[DFT (r2SCAN)] m-zirconium oxide, complex of a substitutional Ga impurity at the Zr site and a substitutional La impurity at the Zr site, charge -2 (remark: such values missed their lab check): initial-state ΔEB(O 1s) w.r.t. perfect crystal (one atom at r = 3.2 Å from defect center, higher-valued of 2 site types at this r) = -0.38 eV, initial-state O 1s core-level binding energy shift relative to the pristine crystal for an atom 3.3 Å from the defect center = -0.60 eV, initial-state O 1s core-level binding energy shift relative to the pristine crystal for an atom 3.4 Å from the defect center = -1.07 eV, initial-state O 1s core-level binding energy shift relative to the pristine crystal for an atom 3.5 Å from the defect center = -0.38 eV, initial-state O 1s core-level binding energy shift relative to the pristine crystal for an atom 3.9 Å from the defect center = -0.23 eV, initial-state O 1s core-level binding energy shift relative to the pristine crystal for an atom 4.0 Å from the defect center = -0.52 eV
[DFT (r2SCAN)] monoclinic hafnium dioxide in P21/c, complex of a substitutional Ba impurity at the Hf site and interstitial F, charge -1, on the O site with 3 Hf at 2.04 to 2.14 Å (remark: such values missed their lab check): initial-state O 1s core-level binding energy shift relative to the pristine crystal for an atom 3.5 Å from the defect center = -0.16 eV, initial-state O 1s core-level binding energy shift relative to the pristine crystal for an atom 3.6 Å from the defect center = -0.07 eV, initial-state O 1s BE shift vs. the perfect crystal (avg. of 2 atoms, 3.9 Å from defect center) = -0.66 eV, initial-state O 1s core-level binding energy shift relative to the pristine crystal for an atom 4.0 Å from the defect center = -0.21 eV